Within HSEsol, TiGeSi2O8 [P3m1] is found to have a calculated band gap of 6.14 eV.